formula & space group & system & method & remark & result \\
\hline
aqueous cleavage of the Si-H bond of Si(OH)-H on an edge of a ten-atom cage cut from silicon and capped with H, as on a (100) face (a cluster model of silicon) by HF2⁻ with NH4⁺ & - & extra explicit H2O: 3, etchant: 1 mol/L, preassociated, pathway: direct, no adduct & LC-ωPBE-D3(BJ)/SMD//B3LYP-D4 & this method missed its lab check & Gibbs energy of activation at 25 °C taken as the largest increase from the reactants or any preceding minimum 95.3 kJ mol⁻¹; log10(k_Eyring/s⁻¹) per bond at 25 °C with 1 mol/L pre-associated etchant -3.9 \\
Y2Si2O7 in non-crystalline form & - & one H2 molecule, deepest energy well in a single cell, centered 2.44 Å from the closest atom of the undisturbed matrix, with a closest contact of 2.24 Å between H and O & r2SCAN on r2SCAN+rVV10 geometries & not checked against measurements; a learned potential made the glass & gas insertion energy E_ins (w.r.t. the free gas, negative for binding) -0.01 eV \\
amorphous InGaZnO4 & - & O atom (neighbours Ga at 1.81 Å (which has 3 O), Zn at 1.95 Å (4 O), In at 2.08 Å (6 O); 3.07 Å from the defect) at an O vacancy holding one H (charge 0; as H on metal; the missing O was bonded to 2 Ga and 1 Zn; nearest metals Ga at 1.7 Å, Ga at 1.8 Å, Zn at 2.0 Å, Zn at 3.8 Å and In at 3.8 Å) & r2SCAN & not checked against measurements; a learned potential made the glass; it may ionize in a larger cell; this form is never the stable one in HSE06 & isotropic ¹⁷O hyperfine constant a_iso -30.3 MHz; smallest-magnitude principal value of the ¹⁷O hyperfine tensor -22.1 MHz; ¹⁷O hyperfine tensor eigenvalue of second-largest magnitude -22.5 MHz; ¹⁷O HFC tensor principal value of greatest magnitude -46.3 MHz \\
cubic Y2O3 & Ia-3 & vacancy of Y next to interstitial H, charge -1, spin 1/2, on the Y site with 6 O at a mean 2.28 Å, about C1 symmetry, nucleus: O with 3 Y at 2.29 to 2.39 Å, with the most spin & HSE06 & this charge is never the stable one & ¹⁷O isotropic hyperfine coupling constant -42.3 MHz; anisotropic ¹⁷O hyperfine coupling constant b (A∥ = a + 2b) -127 MHz; ¹⁷O C_Q -15.3 MHz; quadrupole asymmetry parameter 0.04; N↑ − N↓ in the atom's Voronoi cell 0.883 electrons; atomic s spin population ρ_s (PAW sphere) 0.012 electrons \\
gaseous AlOBr & - & name: bromooxoaluminium & binary-encounter-Bethe (BEB) theory on G0W0 levels//ωB97X-D3(BJ) & not checked against measurements & Maxwellian-averaged ionization rate coefficient at an electron temperature of 2 eV 2.4e-16 m³/s; Maxwellian-averaged ionization rate coefficient at an electron temperature of 3 eV 2e-15 m³/s; Maxwellian-averaged ionization rate coefficient at an electron temperature of 5 eV 1.3e-14 m³/s; Maxwellian-averaged ionization rate coefficient at an electron temperature of 10 eV 6.6e-14 m³/s \\
the gas-phase dissociative electron attachment e⁻ + NbF5(PMe3) → NbF4(PMe3)⁻ + F & - & - & PBE0-D3(BJ)//ωB97X-D3(BJ) & not checked against measurements & 0 K thermochemical threshold energy 4.32 eV \\
wurtzite AlN & - & complex formed by Li on the Al site and Li on the Al site (LiAl–LiAl), charge -1, spin 1/2, about C1 symmetry, nucleus: N with 1 N at 1.40 Å, 1 Li at 1.95 Å and 2 Al at 1.95 Å, with the most spin & PBEsol on HSE06 geometries & the ground state is unsure & ¹⁴N isotropic hyperfine coupling constant 10.8 MHz; axial part b of the ¹⁴N hyperfine interaction (A∥ = a_iso + 2b) 20.7 MHz; e²Qq/h (¹⁴N) -4.10 MHz; N↑ − N↓ in the atom's Voronoi cell 0.398 electrons \\
(-111)-oriented monoclinic HfO2 with a hydroxylated surface holding 2.3 terminal OH, 2.3 bridged OH and 2.3 H2O per square nanometre & - & C atom (bonded to H and 2 O) of intact adsorbed HCOOH, at a coverage of 0.76/nm² & HSE06 ΔSCF on r2SCAN+rVV10 geometries & not checked against measurements; at best metastable, as a reacted form is lower; less sure, as electrons probably drifted into a level that the hole pulls down & C 1s XPS peak shift on the binding-energy scale (zero at C bonded to H and 2 O in gas-phase HCOOH) -1.51 eV \\
4H-SiC & - & complex formed by Ga on the Si site and F on the C site (GaSi–FC), 4H polytype, charge +1, spin 1/2, on the hexagonal site of Si and the quasi-cubic site of C, about C1 symmetry, nucleus: Ga with 3 C at 1.94 to 1.95 Å, part of the defect, 3.44 Å from the atom with the most spin & PBEsol on HSE06 geometries & this charge is never the stable one & ⁶⁹Ga quadrupole coupling constant 104 MHz; N↑ − N↓ in the atom's Voronoi cell 0.066 electrons \\
amorphous In2O3 & - & O atom (bonded to 4 In at 2.14 to 2.20 Å), defect-free, quenched sample 7 & r2SCAN with semicore states & such values missed their lab check; a learned potential made the glass & ¹⁷O quadrupolar coupling constant C_Q 2.55 MHz \\
the reaction C2* → 2 C* on Al/Cu-terminated η2-CuAl(001) (axes b < c < a) & - & - & optB88-vdW//rev-vdW-DF2 & not checked against measurements & energy of reaction with all species adsorbed separately 0.65 eV \\
cubic La2O3 & - & In on the La site (InLa), 8a site, CN = 6 (O), d_avg = 2.45 Å & HSE06 & the carriers may be the host's own; a charge may not be stable & most positive stable charge state 2 e \\
amorphous SiOCN with 11% H (modelled as Si40O40N18C10H14) & - & reaction Si-O + HCl → Si-Cl + H-O of one molecule with one Si-O bond, at one 1.63 Å bond picked for a low transition state and for a low product, with the attacked Si bonded to 4 O, and the leaving O to 2 Si at an angle of 144° to the bond & r2SCAN+rVV10 & barely checked against measurements; the glass is a bond-switching model; probably about 0.2 eV too low, to judge by coupled cluster on molecules & E_TS (vs. free gas + empty glass) 0.35 eV; activation barrier ΔE‡ referenced to the molecule's most stable precursor state at the bond 0.89 eV \\
breaking of the Si-O bond in a cluster model of SiO2, Si(OSiH3)(OH)2-OSiH3, on reaction with F⁻ in the aqueous phase & - & explicit solvation by 4 further H2O, 1 mol dm⁻³ etchant, by an associative mechanism & ωB97M-V/SMD//B3LYP-D4 & this method missed its lab check & Gibbs energy of activation at 25 °C taken as the largest increase from the reactants or any preceding minimum 59.4 kJ mol⁻¹; decadic logarithm of the Eyring–Polanyi rate per bond in s⁻¹ at 25 °C with etchant at 1 mol dm⁻³ 2.4; log k_2 (Eyring, per bond, k_2 in M⁻¹ s⁻¹, 25 °C, infinite dilution) 2.4 \\
clean GaN(10-10) & - & recoil ejection of Ga from the surface, 25° off-normal (outward) kick at a random open azimuth to the Ga with 3 Ga-N bonds to the surface, height 0.26 Å below the highest atom, 10.73 eV, one trajectory, 0.99 nm² cell, 0 K & r2SCAN molecular dynamics & - & E_kin,⊥ of the Ga atom at 11.44 fs 7.76 eV; E_kin,⊥ of the Ga atom at 22.7 fs 6.14 eV; E_kin,⊥ of the Ga atom at 35.57 fs 4.68 eV; E_kin,⊥ of the Ga atom at 49.97 fs 3.81 eV; E_kin,⊥ of the Ga atom at 66.08 fs 2.96 eV; E_kin,⊥ of the Ga atom at 85.73 fs 2.28 eV \\
a-InGaO (In:Ga = 2:1) & - & O atom (bonded to 1 In and 2 Ga; 2.79 Å from the defect) at interstitial H (charge -1; as H on metal; nearest metals In at 1.8 Å, In at 2.0 Å, Ga at 2.4 Å, Ga at 3.3 Å and Ga at 3.6 Å) & LAK on r2SCAN geometries & such values missed their lab check; a learned potential made the glass; usually not the lowest form at this charge; the sign means little, as η is near 1 & ¹⁷O quadrupolar coupling constant C_Q -3.48 MHz \\